B5O3N3 in Ama2, temperature: 1600 by PET-MAD corrected by r2SCAN, by classical dynamics at 300 K → linear thermal expansion coefficient at 300 K from molecular dynamics with a DFT-corrected potential 22.5 ×10⁻⁶ K⁻¹